{"formula": "free-standing (010) slab of polar orthorhombic (Pca21) HfO2 with 6 cation layers", "case": "polarization along c, H2O adsorbed on both sides, 1 per side per 26 Å² surface cell", "xc": "r²SCAN+rVV10", "remark": "not checked against measurements", "d_1,2 (cation layers numbered from the surface, mean of both surfaces) [Å]": 2.293, "d_2,3 (cation layers numbered from the surface, mean of both surfaces) [Å]": 2.690, "d_3,4 (cation layers numbered from the surface, mean of both surfaces) [Å]": 2.317}
{"formula": "M-phase (P21/c) ZrO2 (100) film with 6 layers of metal ions and vacuum on both sides", "case": "pristine surface, (1×2) cell", "xc": "r²SCAN+rVV10", "remark": "not checked against measurements", "d_1,2 (cation layers numbered from the surface, mean of both surfaces) [Å]": 2.214, "d_2,3 (cation layers numbered from the surface, mean of both surfaces) [Å]": 2.808, "d_3,4 (cation layers numbered from the surface, mean of both surfaces) [Å]": 2.255}
{"formula": "M-phase (P21/c) Hf0.5Zr0.5O2 (001) film with 2 layers of metal ions and vacuum on both sides", "case": "Hf and Zr ordered on alternate planes, bare slab with its in-plane cell relaxed, areas taken before relaxation", "xc": "r²SCAN+rVV10", "remark": "not checked against measurements; the film left that phase as it relaxed, and what it became depends on the search", "d_1,2 (cation layers numbered from the surface, mean of both surfaces) [Å]": 2.402}